First-principles data

r2SCAN+U, quasi-harmonic to first order run on MnAl2O4 spinel (Fd-3m) finished: mean linear thermal expansion at 300 K by r2SCAN+U = 5.7 10⁻⁶/K, mean linear thermal expansion from 300 to 1000 K by r2SCAN+U = 7.6 10⁻⁶/K, mean Grüneisen parameter at 300 K by r2SCAN+U = 1.16, thermal pressure coefficient at 300 K by r2SCAN+U = 3.35 MPa/K; vs lab value: linear thermal expansion coefficient = 7.9 10⁻⁶/K (spinel, listed for 800 °C)
r2SCAN+U, quasi-harmonic to first order run on tetragonal ScFeLi2O4 (I-4m2) finished: mean linear thermal expansion at 300 K by r2SCAN+U = 15.9 10⁻⁶/K, mean Grüneisen parameter at 300 K by r2SCAN+U = 1.66, thermal pressure coefficient at 300 K by r2SCAN+U = 5.56 MPa/K, thermal expansion along a at 300 K by r2SCAN+U = 6.0 10⁻⁶/K, thermal expansion along b at 300 K by r2SCAN+U = 6.0 10⁻⁶/K, thermal expansion along c at 300 K by r2SCAN+U = 35.6 10⁻⁶/K